DFT results

At the r2SCAN+rVV10 level, the etch step (*Si)2(*SiH)SiH + F2(g) → (*Si)(*SiH)SiHF + *SiF (F2 breaking the Si-Si back bond; biaxially strained by -2%) on (100) silicon with a 2×1 dimer reconstruction and every dimer atom singly H-terminated (simulation cell of 1.14 nm²) shows a new silicon–fluorine bond length in the product, shorter of two of 1.61 Å and a product Si-F bond length, longer of two newly formed bonds of 1.63 Å.